With r²SCAN, we obtain for hanawaltite (Hg₇O₃Cl₂) a 5d-projected electron count per Hg site in the occupied bands of 9.9, a centroid of the occupied Hg 5d PDOS (E_VBM = 0) of -5.65 eV, a 2p-projected electron count per O site in the occupied bands of 5.2, a centroid of the occupied O 2p PDOS (E_VBM = 0) of -2.66 eV, a 3p-projected electron count per Cl site in the occupied bands of 5.7 and a centroid of the occupied Cl 3p PDOS (E_VBM = 0) of -2.08 eV.

Calculations on Y2Ag6Al in P-3m1 with r²SCAN yield a σ_abs/V for a small spherical nanoparticle in water at λ = 400–700 nm of 36 μm²/μm³ and a σ_abs/V for a small spherical nanoparticle in water at λ = 700–1350 nm of 2.8 μm²/μm³.